compound	symmetry	theory	remark	formation energy [eV per atom]
GaAl$_4$P$_4$As	Imm2	GGA-PBEsol	-	-0.51
CaP	P-62m	r²SCAN	-	-1.27
YPd$_2$Zn$_4$	P4$_2$/mnm	LDA	doubtful: it includes the strain energy of another functional's geometry	-0.53
Zn4Se3Te	I-42m	HSE	-	-0.79
Mg$_2$YCu$_2$Ge$_2$	R-3m	r²SCAN	-	-0.43
NaLi4NBr2	R-3m	r²SCAN+D3(BJ)-ATM	-	-1.19
Cd2Nb2O7	C2/m	r²SCAN-L	doubtful: it includes the strain energy of another functional's geometry	-2.29
La$_2$AlSi	P2$_1$/m	WC	doubtful: it includes the strain energy of another functional's geometry	-0.57
Mg3AuAg2	P4/mmm	optB86b-vdW	doubtful: it includes the strain energy of another functional's geometry	-0.38
Au5Ga2Sn2	P-1	HSE	-	-0.14
RhPt$_4$Cu$_7$	P-3m1	LDA	doubtful: it includes the strain energy of another functional's geometry	-0.06
Ti3Pd4In2	P-3m1	MACE-MPA-0 (machine-learned potential)	-	-0.52